Task: estimate the ωB97M-V/SMD//B3LYP-D4 result for the aqueous cleavage of the Sc-N bond of Sc(OH)F(H2O)-NHSc(OH)2(H2O) (a cluster model of ScN) by HF (3 further explicit waters, etchant at 1 mol/L, a path on which the metal first binds the new group) (remark: this method missed its lab check; the change with temperature is unreliable; the metal has fewer neighbors than in many solids, so may react far more easily than its film; the metal may hold too few waters; ωB97M-V's barriers on metals are below measured ones; forms with a further bridge, which can be much lower, were left out).
Answer: ΔG‡(80 °C, largest rise from reactants or any earlier minimum) 41.6 kJ mol⁻¹ and log10 of the per-bond transition state theory rate in s⁻¹ at 80 °C in 1 M etchant 6.7